First-principles data

## orthorhombic F3Sm, T/K = 600
r²SCAN results
cubic anharmonic force as a percentage of the harmonic force at classical thermal displacements: 23
Γ_4ph as a percentage of Γ_total for heat-carrying phonons: 8
off-diagonal contribution to lattice thermal conductivity in percent: 21

## C3H3LiMnO6 [P2_13]
r2SCAN+U+rVV10 and HSE06 results
longitudinal piezoelectric e constant maximised over direction: 0.15 C/m2
maximum longitudinal piezoelectric strain constant: 7.6 pC/N
max. shear d coefficient: 13.2 pC/N
magnitude of the hydrostatic piezoelectric strain constant: 0.0 pC/N
maximum longitudinal piezoelectric voltage coefficient g33*: 175 mV m/N
largest squared electromechanical coupling coefficient for thickness vibration: 1.7 %

## CN4Sr4 [Pnma]
r²SCAN results
clamped-ion dielectric permittivity ε(∞): 4.84
vibrational part of the static dielectric constant: 13.8
refractive index: 2.20
Δn: 0.093
reflectance R (hν < Eg): 0.140
clamped-ion polarisability: 22.6 Å³ per formula unit

## Ba2O6SnTi [Fm-3m], hole carriers
HSE06 + spin-orbit coupling results
absolute Seebeck coefficient S(T = 600 K) at doping level N = 1e+18 cm⁻³: 808 μV/K
absolute Seebeck coefficient S(T = 600 K) at doping level N = 1e+19 cm⁻³: 610 μV/K
absolute Seebeck coefficient S(T = 600 K) at doping level N = 1e+20 cm⁻³: 412 μV/K
absolute Seebeck coefficient S(T = 600 K) at doping level N = 1e+21 cm⁻³: 217 μV/K

## BaO3Si [C2/c], T/K = 600
r²SCAN results
κ_lat (a axis): 1.4 W/(m·K)
lattice thermal conductivity along the b axis: 1.4 W/(m·K)
lattice thermal conductivity along the c axis: 1.6 W/(m·K)

## double perovskite Ca2CrO6Ta, T/K = 300
r2SCAN+U results
a-axis lattice thermal conductivity of a single 100 nm grain: 4.5 W/(m·K)
κL ∥ b (within one 100 nm grain): 4.3 W/(m·K)
grain-interior phonon thermal conductivity parallel to c at 100 nm grain size: 4.5 W/(m·K)

## simmonsite AlF6LiNa2, conduction electrons
HSE06 + spin-orbit coupling results
absolute Seebeck coefficient S(T = 600 K) at doping level N = 1e+18 cm⁻³: -514 μV/K
absolute Seebeck coefficient S(T = 600 K) at doping level N = 1e+19 cm⁻³: -318 μV/K
absolute Seebeck coefficient S(T = 600 K) at doping level N = 1e+20 cm⁻³: -139 μV/K

## La4N2Se3 [C2/c]
r2SCAN+rVV10 results
E_form: -2.16 eV atom⁻¹